[r2SCAN] Sr3WP4 in R3c, No. 161: E_form = -0.94 eV/atom
[r²SCAN+rVV10] Au2VSb in Pmmn, No. 59: E_form = -0.14 eV/atom
[r²SCAN+rVV10] Cu2CoSe3 in P6_3/mmc, No. 194: E_form = -0.24 eV/atom
[r2SCAN] Gd3Ga5O12 in Ia-3d: E_form = -2.77 eV/atom
[r2SCAN] MnSi2 in C2/m, No. 12: E_form = -0.12 eV/atom
[r²SCAN+U+rVV10] CoSbO2(PO4) in Fddd, No. 70: E_form = -1.83 eV/atom
[r2SCAN] ZnP4 in P21/c: E_form = -0.15 eV/atom
[r²SCAN+rVV10] K3TiMn2Sb3Te in Cm, No. 8: E_form = -0.53 eV/atom